- ZnCr2O4 in I41/amd, neutral O vacancy, 28-atom cell: r2SCAN mean outward shift of the defect site's first shell of neighbours -0.104 Å, largest shift of a host atom 0.317 Å
- Al2InAs2Sb in Imm2, no. 44, Pb on the Al site (next to 4 As), 1 out of 10: mBJ (remark: doubtful: the moment doesn't fit the electron count, so bands are partly filled on this k-mesh) net spin moment of the cell 0.750 μB, largest spin moment on one atom 0.075 μB